{"compound": "monoclinic KRbCd2Co2Cl12", "space_group": "C2", "method": "DFT (PBEsol)", "remark": "doubtful", "average electron effective mass [m0]": 6.36}
{"compound": "tetragonal Ca2TiO4", "space_group": "P4122", "method": "r2SCAN meta-GGA", "average electron effective mass [m0]": 1.44}
{"compound": "monoclinic C12H12S4", "space_group": "P21/c", "system": "at 3 GPa", "method": "HSE06+D3(BJ)", "calculated band gap [eV]": 2.02}
{"compound": "Pt2NiPdTe8", "space_group": "P-1", "method": "rVV10", "heat of formation [eV per atom]": -0.29}
{"compound": "rhombohedral CB4Cl6O", "space_group": "R3m", "system": "at 2 GPa", "method": "HSE06+D3", "volume strain εV [%]": -15.98}
{"compound": "cubic BiF3", "method": "DFT (PBEsol)", "calculated band gap [eV]": 4.09}
{"compound": "rhombohedral MgCr2TaO6", "space_group": "R3", "method": "DFT (PBEsol)", "cell volume per atom [Å³ per atom]": 10.1}
{"compound": "tetragonal Ti2Co3Ni2Al3", "space_group": "P4mm", "method": "AM05", "average DOS within approximately ±0.2 eV of the Fermi level [states/eV per atom]": 0.790, "maximum atom-resolved spin moment [μB]": 0.010}
{"compound": "Mg2MoO5", "space_group": "Cmcm", "method": "r2SCAN meta-GGA", "heat of formation [eV per atom]": -2.57}
{"compound": "rhombohedral BaAuCu2", "space_group": "R-3m", "method": "r2SCAN meta-GGA", "mass per unit volume [g/cc]": 8.290, "average nearest-neighbor distance ⟨dNN⟩ [angstrom]": 2.706, "lattice parameter a [angstrom]": 4.437, "c-axis lattice parameter [angstrom]": 16.26, "mean Au-site bond distance (CN = 6) [angstrom]": 2.586}
{"compound": "monoclinic Zr2SnSSe5", "space_group": "Cm", "method": "r²SCAN+D3(BJ)", "lattice parameter a [angstrom]": 6.578, "b [angstrom]": 11.33, "c-axis lattice parameter [angstrom]": 6.204, "mass per unit volume [g/cc]": 5.229, "average nearest-neighbor distance ⟨dNN⟩ [angstrom]": 2.633, "angle β between the conventional lattice vectors a and c [degrees]": 90.52}
{"compound": "W4SeTe7", "space_group": "Pm", "system": "+1.6% uniaxial strain along [100]", "method": "rev-vdW-DF2", "harmonic mean of the directional hole effective masses [m0]": 1.345, "strain energy [meV/atom]": 2.493, "applied uniaxial stress (σ > 0 for tension) [GPa]": 2.017}
{"compound": "Cu7Cd", "space_group": "Fm-3m", "system": "on the lattice of Cu7In", "method": "r²SCAN-L", "average DOS within approximately ±0.2 eV of the Fermi level [states/eV per atom]": 0.318}
{"compound": "trigonal ScInPbBr6", "space_group": "P312", "method": "r2SCAN meta-GGA", "incompressibility [GPa]": 16}
{"compound": "orthorhombic Rb4F3Br", "space_group": "Pmmm", "method": "PBEsol0", "calculated Eg (direct) [eV]": 6.348}
{"compound": "tetragonal Rh4NiPdZn6", "space_group": "I4/mmm", "method": "r2SCAN meta-GGA", "average DOS within approximately ±0.4 eV of the Fermi level [states/eV per atom]": 0.522}
{"compound": "orthorhombic Y6AgIn5", "space_group": "Cmmm", "system": "+1.6% uniaxial strain along [001], other dimensions held", "method": "r2SCAN meta-GGA", "average DOS within approximately ±0.4 eV of the Fermi level [states/eV per atom]": 0.579}
{"compound": "davemaoite (CaSiO3)", "space_group": "Pm-3m", "system": "at 9 GPa", "method": "DFT (PBEsol)", "harmonic mean of the directional hole effective masses [m0]": 0.842}
{"compound": "CrPt", "space_group": "P4/mmm", "system": "-3% uniaxial strain along [001]", "method": "PBEsol+DMFT", "highest long-lived on-site d-electron moment in the paramagnetic (PM) phase [μB]": 2.193, "maximum instantaneous local moment of a d shell [μB]": 2.904}
{"compound": "tetragonal AlIn2GaN4", "space_group": "I-4", "method": "DFT (PBEsol)", "calculated Eg (direct) [eV]": 0.950}
{"compound": "PbZrO3", "space_group": "R-3c", "method": "HSE06 hybrid DFT", "mass per unit volume [g/cc]": 8.172, "average nearest-neighbor distance ⟨dNN⟩ [angstrom]": 2.189, "lattice parameter a [angstrom]": 5.851, "c-axis lattice parameter [angstrom]": 14.25, "mean Pb-site bond distance (CN = 3) [angstrom]": 2.553, "measured": "PbZrO3 (Pbam): density 8.3 g/cm³"}
{"compound": "L12 TiAl3", "space_group": "Pm-3m", "system": "-1% uniaxial strain along [110]", "method": "DFT-LDA", "average DOS within approximately ±0.2 eV of the Fermi level [states/eV per atom]": 0.576, "average electron speed at the Fermi level [10⁵ m/s]": 5.249, "strain energy [meV/atom]": 1.115, "applied uniaxial stress (σ > 0 for tension) [GPa]": -2.149}
{"compound": "Sc2AsSbO8", "space_group": "Cmmm", "method": "DFT (PBEsol)", "S-wave velocity of the polycrystalline material [km s⁻¹]": 4.400, "Debye temperature from elastic wave velocities [K]": 651.5}
{"compound": "Ir2NiSn", "space_group": "P4/mmm", "method": "DFT (PBEsol)", "remark": "without LO-TO splitting", "ω_max(Γ) [cm-1]": 224}